Computed values

Formula & Symmetry & System & Functional & Remark & Result \\
\hline
wurtzite GaN with P on 4.17% of the anion sites & - & stress-free, Ga48P2N46 cell & PBEsol & the same calculation in HSE06 missed its lab check & computed band gap (counting any defect levels) 1.5 eV \\
dissociation of GeO(OH)⁻ into Ge(OH)⁻ and O in the gas phase & - & - & ωB97M-V//ωB97X-D3(BJ) & not checked against measurements & dissociation energy at 0 K 6.47 eV \\
alpha-quartz SiO$_{2}$ & - & carbon–fluorine complex (CSi–FO), charge +1, atom: O with 1 C at 1.28 Å and 1 Si at 1.71 Å, 1.3 Å from the defect & r2SCAN ΔSCF & such values missed their lab check & core-level O 1s binding-energy shift (relative to the perfect crystal) 2.89 eV; initial-state part of the O 1s shift (relative to the perfect crystal) 3.00 eV; final-state (screening) part of the O 1s shift (relative to the perfect crystal) -0.11 eV \\
InGaZnO$_{4}$ (amorphous, quench rate = 3 K/ps) & - & Zn atom (bonded to 4 O; 3.66 Å from the defect) at interstitial H (charge -1; as H on metal; nearest metals Zn at 1.7 Å, In at 2.0 Å, Ga at 2.4 Å, Zn at 3.0 Å and Ga at 3.1 Å) & r2SCAN & not checked against measurements; a learned potential made the glass; usually not the lowest form at this charge; without the cell's charged background, about 0.2 eV higher per unit of positive charge; with the core hole its sign may differ & initial-state Zn 1s binding-energy shift (relative to its element's mean in the defect-free film) 0.21 eV; initial-state Zn 1s binding-energy shift (relative to the same atom without the defect) -0.09 eV \\
substitutional Sr_Zr defect at the (010) 180° domain wall of Pca2_1 ZrO$_{2}$ & - & Pbca-like wall, tetragonal mode reversed, polar layers in registry, charge state -2, defect at (0, 0, 0) in the nonpolar parent cell, one defect per 54 Å² of wall, wall motion with O passing through the cation plane & HSE06 on r2SCAN+rVV10 geometries & not checked against measurements; uncorrected for its images' field, which can attract the wall & barrier for the wall to step through the defect (easier direction) 0.807 eV; barrier for the wall to step through the defect (harder direction) 0.864 eV; highest overall climb for the wall to pass the defect (easier direction) 0.885 eV; highest overall climb for the wall to pass the defect (harder direction) 0.961 eV \\
the reaction Mo((CH3)3CNH)(NH3)* → Mo(NH3)* + (CH3)3CNH* on Mo/N-terminated β-Mo2N(001) & - & - & harmonic transition-state theory on r2SCAN+rVV10//rev-vdW-DF2 & the same calculation in rev-vdW-DF2 missed its lab check on barriers & log10 of the forward rate constant in s⁻¹ (200 °C) 6.3; log10 of the forward rate constant in s⁻¹ (300 °C) 7.6; log10 of the forward rate constant in s⁻¹ (400 °C) 8.5; log10 of the backward rate constant in s⁻¹ (300 °C, per site at unit coverages) 9.3 \\
step in which adsorbed CH$_{3}$CCHC(CH)O and adsorbed O react to give adsorbed CH$_{3}$CCHC(C)O and adsorbed OH on Mo(321) & - & - & rev-vdW-DF2 & this method missed its lab check & activation barrier from the separately adsorbed reactants 1.15 eV \\
pristine (0001) facet of α-phase Al$_{2}$O$_{3}$ & - & intact adsorbed benzene, θ = 0.73 nm⁻² & r2SCAN on r2SCAN+rVV10 geometries & - & shift of the vacuum level by the adsorbate (relative to the adsorbate-free surface) -0.41 eV \\
layer of (100)-oriented o-Hf$_{0.5}$Zr$_{0.5}$O$_{2}$ with an amorphous SiO$_{2}$ underlayer & - & Hf atom (bonded to 7 O at 2.06 to 2.46 Å; 2.0 Å from the defect's centre; 1.4 Å into the orthorhombic Hf0.5Zr0.5O2 from the interface) at an O vacancy (charge +2; 0.3 Å into the orthorhombic Hf0.5Zr0.5O2 from the interface) in a stack & PBEsol ΔSCF on HSE06 geometries & atoms' shifts narrowly missed their lab check; one small model of the interface; the alloy is an ordered stand-in; includes a wider rearrangement of the stack; atoms move off their sites; the defect has rebonded away from its first site; the frozen core made Hf's shifts 21% too large in test molecules & core-level Hf 4f binding-energy shift (relative to the mean line inside the orthorhombic Hf0.5Zr0.5O2 without the defect) 0.76 eV; initial-state part of the Hf 4f shift (relative to the mean line inside the orthorhombic Hf0.5Zr0.5O2 without the defect) 0.67 eV; final-state (screening) part of the Hf 4f shift (relative to the mean line inside the orthorhombic Hf0.5Zr0.5O2 without the defect) 0.09 eV \\
Ti at the coincidence interface of Ru(0001) with Al-terminated α-Al2O3(0001) & - & substituting for Ru 1.0 Å from the interface plane, one solute atom per 0.76 nm², matched at 3:1 surface cells, rotated by 30°, Al$_{2}$O$_{3}$ strained by -1.6% and -1.6% & r2SCAN & not checked against measurements; an idealized interface, with no sites tried inside the Al2O3; the cell's two interfaces act on each other across the thin layer & segregation energy from a substitutional site in bulk Ru (negative if bound) -0.63 eV \\
gaseous SnF4(OMe2) & - & name: (dimethyl ether)tetrafluorotin & ωB97M-V//ωB97X-D3(BJ) & - & Sn 5s share of the extra electron's orbital in the fragmented anion 43 %; F 2p share of the extra electron's orbital in the fragmented anion 33 %; Sn 5p share of the extra electron's orbital in the fragmented anion 18 %; share of the extra electron's orbital in the fragmented anion that lies outside the free atoms' occupied shells 4 %; root-mean-square radius of the extra electron's orbital in the fragmented anion 1.8 Å \\
amorphous Ga-Zn oxide (Ga:Zn = 1:2) & - & Zn atom (bonded to 4 O and 1 H; to 5 O without the defect; 1.66 Å from the defect) at an O vacancy holding one H (charge -1; as H on metal; the missing O was bonded to 2 Ga and 1 Zn; nearest metals Ga at 1.6 Å, Ga at 1.7 Å, Zn at 2.1 Å, Zn at 2.6 Å and Zn at 3.5 Å) & r2SCAN & not checked against measurements; a learned potential made the glass; metals trap two of the electrons, and in HSE06 such forms are almost never as stable as charge +1; without the cell's charged background, about 0.2 eV higher per unit of positive charge; with the core hole its sign may differ & initial-state Zn 1s binding-energy shift (relative to its element's mean in the defect-free film) 0.29 eV; initial-state Zn 1s binding-energy shift (relative to the same atom without the defect) 0.29 eV \\
polar Pca2₁ phase of Hf$_{0.5}$Zr$_{0.5}$O$_{2}$ with 12.5 cat.% Y and 12.5 cat.% Nb & - & 0 GPa, Hf$_{12}$Zr$_{12}$Y$_{4}$Nb$_{4}$O$_{64}$ quasirandom supercell, single configuration & r2SCAN & not checked against measurements & Hill bulk modulus 181 GPa; Hill shear modulus 100 GPa \\
amorphous gallium zinc oxide with an atomic Ga:Zn ratio of 2:1 & - & O atom (bonded to 2 Ga and 1 Zn; 2.93 Å from the defect) at an O vacancy holding two H (charge +2; as one H on metal and a hydroxyl; the missing O was bonded to 3 Ga; nearest metals Ga at 1.6 Å, Ga at 2.0 Å, Ga at 2.3 Å, Zn at 3.1 Å and Ga at 3.2 Å) & LAK on r2SCAN geometries & such values missed their lab check; a learned potential made the glass & quadrupole coupling C_Q of ¹⁷O 5.47 MHz \\
4H-SiC & - & migration of the phosphorus interstitial, path: the lowest for long-range travel within one plane, charge -1 & DD-r2SCAN & not checked against measurements & migration barrier 1.33 eV \\
clean Si(001)-(2×1) under −3.0% biaxial strain & - & reaction Ge (second layer) + Si (top layer) → Ge (top layer) + Si (second layer) (direct exchange between the top two layers; the two bonded atoms swap places directly, with no adatom or vacancy to help), surface supercell of 2.22 nm² & transition-state theory on rev-vdW-DF2//r2SCAN+rVV10 & not checked against measurements; a bare dimer is flat rather than buckled in some state & log10 of the rate constant of crossing the barrier in s⁻¹ (400 °C) 5.4; log10 of the rate constant of crossing the barrier in s⁻¹ (600 °C) 7.3; log10 of the rate constant of crossing the barrier in s⁻¹ (800 °C) 8.5; log10 of the rate constant of crossing the barrier in s⁻¹ (1000 °C) 9.3 \\
the reaction SiHI* → SiH* + I* on Cu(111) & - & - & rev-vdW-DF2 & not checked against measurements & reaction energy (each species adsorbed separately) -0.42 eV \\
hexagonal La$_{2}$O$_{3}$ & P-3m1, #164 & interstitial platinum atom ($\mathrm{Pt_{i}}$) & HSE06 & a lower state may be missing; spin-orbit coupling matters here, and is left out; less sure for a partly filled d or f shell; r2SCAN misplaces the host's 4f levels; the host's gap may be too narrow; this method missed its lab check & transition level above valence band (+4/+2) 1.56 eV; transition level below conduction band (+4/+2) 3.72 eV; transition level above valence band (+2/0) 2.43 eV; transition level below conduction band (+2/0) 2.84 eV \\
Ta & Im-3m & in compression along [111], other stresses relaxed & r2SCAN & past the first instability in r2SCAN & strain energy (at 10% compressive strain) 112.7 meV/atom; strain energy (at 12% compressive strain) 179.4 meV/atom; strain energy (at 14% compressive strain) 276.1 meV/atom; strain energy (at 16% compressive strain) 411.2 meV/atom; strain energy (at 18% compressive strain) 594.4 meV/atom; strain energy (at 20% compressive strain) 838.6 meV/atom \\
W-doped stepped Ir(211) (one substitutional dopant in the top plane) & - & - & rev-vdW-DF2 & this method missed its lab check on pure metals & substitution energy (W taken from solid W, Ir returned to solid Ir) -0.33 eV; segregation energy (from the like site 4.6 Å deep, negative if this site is favored) 0.75 eV \\
gas-phase dissociation SiF3(Me-amd)⁺ → SiF2(Me-amd) + F⁺ & - & Me-amd: N,N'-dimethylacetamidinato & ωB97M-V//ωB97X-D3(BJ) & not checked against measurements & dissociation energy at 0 K 15.89 eV \\
monoclinic ordered Hf$_{0.5}$Zr$_{0.5}$O$_{2}$ & Pc, #7 & nitrogen dopant on an oxygen site (NO), polar orthorhombic phase, Hf and Zr in alternate (001) planes, charge -1, at a 4-fold site of O, C1 symmetry, atom: the defect's N, with 2 Hf, 2 Zr and 3 O as neighbours & r2SCAN & - & on-site force constant (stiffest axis, with all other atoms held) 23.9 eV/Å²; on-site force constant (middle axis, with all other atoms held) 18.3 eV/Å²; on-site force constant (softest axis, with all other atoms held) 15.1 eV/Å² \\
HF adsorbed on bare monoclinic ZrO2(-111) & - & coverage 0.75 per nm², reacted: split into F (on Zr) and H (on O), 1 F-H bond opened & ωB97M-V//r2SCAN+rVV10 & not checked against measurements; other products may be lower & reactive adsorption energy from the gas (negative if exothermic) -2.14 eV \\
clean surface of amorphous HfO$_{2}$ & - & etch step HCl(g) → Cl (on 1 Hf) + H (on 1 O) (HCl splitting its H-Cl bond, starting over Hf and O), cell area 1.19 nm² & r2SCAN+rVV10 & not checked against measurements; no saddle was found; one patch of a glass that a learned potential made; the barrier from the intact adsorbed state is unknown & activation barrier (from the start of the path) 0.00 eV \\
clean (110) facet of W & - & reaction [C4H12NSi]* + Zr(NMe2)4 → NMe2* + [C4H12NSi]Zr(NMe2)3* (Zr(NMe2)4 = tetrakis(dimethylamido)zirconium) at a full inhibitor layer of bis(dimethylamino)dimethylsilane (bound by SiMe2(NMe2)2 → SiC4H12N* + C2H6N*; 1.3 per nm²), 1.48 nm² slab cell, gas phase at 10 Pa & transition-state theory on rev-vdW-DF2//r2SCAN+rVV10 & not checked against measurements; from a constrained structure, not a true saddle; with estimated vibrations & log10 of the rate constant of the reaction from the adsorbed state in s⁻¹ (250 °C) -20.1 \\
diffusion of the Al self-interstitial along the Σ5 (210)[001] symmetric tilt grain boundary in L12 Al3Sc & - & - & RPBE & not checked against measurements & migration barrier (along [001]) 0.24 eV; migration barrier (along [1-20]) 1.42 eV; migration barrier in the easiest direction minus the bulk's 0.18 eV; migration barrier in the easiest direction minus the bulk's, plus the segregation energy -2.27 eV \\
amorphous gallium zinc oxide with an atomic Ga:Zn ratio of 1:1 & - & O atom (bonded to 2 Ga and 2 Zn; to 2 Ga and 1 Zn without the defect; 2.82 Å from the defect) at an O vacancy (charge +2; the missing O was bonded to 1 Ga and 3 Zn; nearest metals Zn at 2.0 Å, Zn at 2.3 Å, Zn at 2.5 Å, Ga at 3.2 Å and Ga at 3.2 Å) & LAK on r2SCAN geometries & such values missed their lab check; a learned potential made the glass; includes a lasting rearrangement of the glass & quadrupole coupling C_Q of ¹⁷O -3.44 MHz \\
Mo vacancy in a stack of amorphous Al2O3 between Mo(110) electrodes & - & electrode surface layer at interface 1, local coordination 3×Al + 10×Mo, areal concentration 8.9×10¹³ cm⁻² & PBEsol & one site in one model; the defect moves or rebonds away from this site; includes a wider rearrangement of the stack; only its sign was checked against measurements & shift of the electron barrier (positive if the effective work function rises) 0.44 eV \\
HfO$_{2}$, non-polar orthorhombic phase (Pbcn), Mo on 12.5% and compensating vacancies on 6.25% of cation sites & - & 0 GPa, Hf$_{26}$Mo$_{4}$O$_{64}$ quasirandom supercell, single configuration & r2SCAN & not checked against measurements & shortest edge of the pseudocubic cell 4.870 Å; middle edge of the pseudocubic cell 5.210 Å; longest edge of the pseudocubic cell 5.744 Å \\
the aqueous cleavage of the Si-O bond of SiH2(OH)-OSiH3 (a cluster model of hydrogen silsesquioxane) by HF & - & 3 further explicit waters, etchant at 1 mol/L, associative path & ωB97M-V/C-PCM//B3LYP-D4 & this method missed its lab check & Gibbs energy of the reactant complex relative to the separated reactants (25 °C) 22.3 kJ/mol; Gibbs energy of the first transition state relative to the separated reactants (Si-F forms and 2 H transfers, 25 °C) 58.9 kJ/mol; Gibbs energy of the first intermediate relative to the separated reactants (adduct, 25 °C) 50.7 kJ/mol; Gibbs energy of the second intermediate relative to the separated reactants (adduct, 25 °C) 30.1 kJ/mol; Gibbs energy of the product complex relative to the separated reactants (25 °C) 18.2 kJ/mol \\
clean (10-10) surface of GaN & - & reaction In (adatom) + Ga (top layer) → In (top layer) + Ga (adatom) (an adatom's exchange into the top layer), surface supercell of 1.32 nm² & transition-state theory on HSE06-D3(BJ)//r2SCAN+rVV10 & not checked against measurements & log10 of the rate constant of crossing the barrier in s⁻¹ (700 °C) 1.7; log10 of the rate constant of crossing the barrier in s⁻¹ (900 °C) 3.6; log10 of the rate constant of crossing the barrier in s⁻¹ (1100 °C) 4.9 \\
Zr(NMe2)4 adsorbed on amorphous Si3N4 with 4.3 NH2 and 4.3 NH per nm² & - & 0.86 intact molecules per nm² & r2SCAN+rVV10 & partly dissociated, with a bond stretched by over 18%; one small patch, and a learned potential made the glass; the surface is metastable, as it has a lower form; a bond of the surface opens & net Bader charge on the adsorbate -0.03 e; vacuum level shift on adsorption -0.14 eV \\